Calculated properties

Formula & Space group & System & Theory & Remark & r2SCAN-BTE phonon thermal conductivity at 400 K, maximised over all directions [W m⁻¹ K⁻¹] & Average lattice thermal conductivity κ$_L$ at 400 K without isotope scattering (Boltzmann transport equation, r2SCAN) [W m⁻¹ K⁻¹] & r2SCAN phonon thermal conductivity in the a direction at 400 K from Boltzmann transport theory [W m⁻¹ K⁻¹] & κ$_{ph}$(400 K) parallel to b from the Peierls–Boltzmann equation at the r²SCAN level [W m⁻¹ K⁻¹] & Lattice thermal conductivity along [001] at 400 K obtained by solving the BTE with r2SCAN force constants [W m⁻¹ K⁻¹] \\
\hline
hexagonal gadolinium indate & P6$_3$cm & temperature: 400 & r²SCAN & without scattering by spins & 9.66 & 9.00 & 8.49 & 8.49 & 9.66 \\